compound & symmetry & theory & remark & result \\
\hline
Y6RhIn2 & P-62m & r²SCAN & - & average Bader charge of Y 1.27 e; average Bader charge of Rh -3.12 e; average Bader charge of In -2.25 e \\
CaSc$_{2}$Cu$_{3}$ & P4/mmm & r²SCAN & - & bare intraband plasma frequency ħω_p 4.76 eV; smallest principal Drude plasma energy ħω_p 3.08 eV; lowest plasmon frequency 12.13 eV; plasmonic quality factor −ε$_{1}$/ε$_{2}$ at 633 nm 0.52; fraction of incident sunlight absorbed by an opaque specimen 39 %; T$_{vis}$ of a 10 nm film 51 % \\
Tl3Co2PaO6 & C2/m & r2SCAN+U & - & unsigned on-site spin magnetic moment (Co, w/ SOC) 2.62 μB \\
Ag$_{4}$Te$_{3}$Se$_{2}$ & C2/m & r2SCAN+rVV10 & - & volume per atom 26.6 A^3/atom \\
KAgUTe$_{3}$ & Cmcm & r2SCAN+rVV10 & - & ΔE$_{hull}$ 0.0 meV atom⁻¹; atomisation energy per atom 3.87 eV atom⁻¹; crystallographic density D$_{x}$ 6.53 g/cm3; formation energy per atom including spin-orbit coupling -0.935 eV atom⁻¹ \\
Ca$_{2}$Rh$_{2}$Ge & C2/c & r²SCAN & metallic, and in good metals electrons carry most of the heat & Pugh's ratio B/G 2.52; longitudinal wave velocity 4.62 km s⁻¹; sound velocity v$_{T}$ (shear mode) 2.35 km s⁻¹; average sound speed v$_{avg}$ 2.63 km s⁻¹; Debye characteristic temperature 287 K; minimum phonon thermal conductivity 0.69 W/(m·K) \\
Y3Ir2PdIn3 & P-62m & r²SCAN & - & first-neighbor distance r(Pd–In) 2.75 Å; first-neighbor distance r(Ir–In) 2.84 Å; first-neighbor distance r(Y–Ir) 2.99 Å \\
Ta2Co2In & P4/mbm & r²SCAN & - & real relative permittivity (n² − k²) at 633 nm 12; imaginary part of the relative permittivity at 633 nm 29 \\
La$_{6}$SbAs$_{5}$ & C2/m & r2SCAN+rVV10 & - & ΔE$_{f}$ -1.77 eV atom⁻¹ \\
AgAu$_{5}$Ga$_{2}$ & Immm & r²SCAN & - & first-neighbor distance r(Au–Ga) 2.53 Å; first-neighbor distance r(Ag–Au) 2.98 Å \\
Na$_{3}$Tl$_{5}$ & I4/mmm & r²SCAN & - & DOS at the Fermi level (SOC included) 0.41 per eV per atom \\
Ba2EuReO6 & I4/m & r²SCAN & - & unsigned on-site spin magnetic moment (Eu, w/ SOC) 6.26 μB; unsigned on-site spin magnetic moment (Re, w/ SOC) 0.67 μB; total spin magnetic moment with spin-orbit coupling 7.92 μB per formula unit \\
GeTeBr & C2/m & r2SCAN+rVV10 & - & average Bader charge of Ge 0.56 e; average Bader charge of Te -0.05 e; average Bader charge of Br -0.51 e \\
Ta$_{3}$Mo & P4/nmm & r²SCAN & - & R at λ = 450 nm 51 %; R at λ = 550 nm 52 %; R at λ = 633 nm 51 %; R at λ = 650 nm 51 % \\
PdSe$_{2}$S$_{4}$Br$_{2}$ & P-1 & r2SCAN+rVV10 & - & electron effective mass m* 1.30 m_0 \\
SrPtAgGa$_{2}$ & P4/nmm & r²SCAN & - & elastic constant C$_{11}$ 115 GPa; elastic constant C$_{12}$ 52.5 GPa; elastic constant C$_{13}$ 77.5 GPa; elastic constant C$_{33}$ 104 GPa; elastic constant C$_{44}$ 31.3 GPa; elastic constant C$_{66}$ 14.2 GPa \\
Hf$_{2}$Cu$_{2}$Zn$_{15}$ & R-3m & r²SCAN & - & plasma frequency 4.23 eV; Fermi-surface rms average of v$_{F}$ 6.28 ×10⁵ m/s; product of resistivity and mean free path 18.1 ×10⁻¹⁶ Ω m²; smallest principal plasma frequency 4.14 eV; largest intraband plasma frequency 4.42 eV; ρλ product along the best axis 17.1 ×10⁻¹⁶ Ω m² \\
TiSn(PO$_{4}$)$_{2}$ & P2$_{1}$/m & r²SCAN & - & electric field gradient V$_{zz}$ at Ti 7.26 ×10²¹ V/m²; quadrupole asymmetry parameter for titanium 0.63; absolute value of eQV_zz/h at the titanium nucleus 43.4 MHz; highest NQR transition frequency for Ti 8.90 MHz; electric field gradient V$_{zz}$ at Sn -22.4 ×10²¹ V/m²; quadrupole asymmetry parameter for tin 0.19 \\
Zr6RhSb2 & P-62m & r²SCAN & - & mean imaginary part of the interband dielectric function from 800 to 2500 nm 35 \\
Sr$_{3}$MoN$_{4}$ & C2/c & r²SCAN & - & elastic constant C$_{46}$ 2.3 GPa \\
K2Pb2Ge2O7 & P-3 & r2SCAN + SOC & - & valence-band spin splitting 0.00 meV; valence-band spin-splitting constant 0.00 eV Å; energy separation of the spin-split conduction bands 0.00 meV; coefficient α of the linear-in-k spin splitting in the conduction band 0.00 eV Å \\
V$_{2}$IrN & R-3m & r²SCAN & - & average Bader charge of V 1.38 e; average Bader charge of Ir -1.03 e; average Bader charge of N -1.73 e \\
Cs2SnIBr3 & I4mm & r2SCAN+rVV10 & - & average Bader charge of Cs 0.86 e; average Bader charge of Sn 1.14 e; average Bader charge of I -0.73 e; average Bader charge of Br -0.71 e \\
Mg$_{2}$Cu$_{3}$In & P6$_{3}$/mmc & r²SCAN & - & real relative permittivity (n² − k²) at 633 nm -15; imaginary part of the relative permittivity at 633 nm 29 \\